crystal; space group; theory; bulk modulus B_0 [GPa]
barium manganese tetrafluoride (BaMnF4); Cmc2_1; BEEF-vdW, Reuss's bound, as under hydrostatic pressure; 47